Simulation summary

Crystal  Case  Theory  Result
zb-Al0.67Sc0.33N:Zn,Ti with Zn on 2.08% and Ti on 2.08% of cation sites  zero external stress, random alloy modelled by one Al30Sc16TiZnN48 SQS  r2SCAN+rVV10  effective coordination number (ECN) of Al 4.0; average bond distance of Al to its bonded neighbors 1.910 Å; effective coordination number (ECN) of Sc 4.0; average bond distance of Sc to its bonded neighbors 2.073 Å; effective coordination number (ECN) of Zn 4.0; average bond distance of Zn to its bonded neighbors 2.048 Å
Al0.67Sc0.33N:Hf,C (rock salt, Hf cation fraction 4.17%, C anion fraction 4.17%)  zero external stress, random alloy modelled by one Al30Sc16Hf2C2N46 SQS  r2SCAN+rVV10  effective coordination number (ECN) of Al 5.8; average bond distance of Al to its bonded neighbors 2.081 Å; effective coordination number (ECN) of Sc 5.9; average bond distance of Sc to its bonded neighbors 2.172 Å; effective coordination number (ECN) of Hf 5.9; average bond distance of Hf to its bonded neighbors 2.159 Å